| crystal | space group | system | theory | result |
|---|---|---|---|---|
| tetragonal zirconia | - | +3.6% uniaxial strain along [110], other dimensions held | DFT-LDA | conduction-band effective mass 0.71 m_0 |
| ordered Cd0.25Mg0.25Zn0.5Se | P-42m | +1.6% biaxial strain in the (110) plane | DFT (PBE) | strain perpendicular to the (110) plane -1.228 % |
| CoPtCu2 intermetallic | Pmmm | - | DFT-LDA | average DOS within approximately ±0.2 eV of the Fermi level 1.221 states/eV per atom; mean Fermi velocity ⟨v_F⟩ 2.483 10⁵ m/s; electron spin polarization in an energy window around E_F -70.28 %; maximum site-projected spin moment 1.636 μ_B |
| HgZnS2 | Cm | - | DFT (PBE) | theoretical lowest direct band-gap energy E_dir 0.439 eV |